{"formula": "Ni2B", "sg": "I4/mcm", "case": "(101)-oriented surface", "xc": "BEEF-vdW, on RPBE's structures", "adsorption energy of H by BEEF-vdW [eV]": -0.18}
{"formula": "Y3InAs3", "sg": "P4/nmm", "case": "(001)-oriented surface, slab: large", "xc": "BEEF-vdW, on RPBE's structures", "adsorption energy of H by BEEF-vdW [eV]": 0.21, "adsorption energy of CO by BEEF-vdW [eV]": -0.52, "adsorption energy of H less that of CO by BEEF-vdW [eV]": 0.73}